{"compound": "NiAl", "space_group": "Pm-3m", "system": "Hf migration by the vacancy mechanism, starting from Hf on Ni's site and a vacancy of Ni, whose lowest pair has Hf moved to Al's site", "method": "r²SCAN", "Hf magnetic moment at the saddle point [μB]": 0, "transition-state relaxation volume [Å^3]": 18.2, "minimum Hf-Ni distance at the transition state [Å]": 2.40, "minimum Hf-Al distance at the transition state [Å]": 2.73}
{"compound": "Ta2C", "space_group": "P-3m1", "system": "Hf on Ta's site", "method": "r²SCAN", "local magnetic moment on Hf [μB]": 0, "relaxation volume ΔV_rel [Å^3]": 2.8, "d_min(Hf-C) [Å]": 2.25}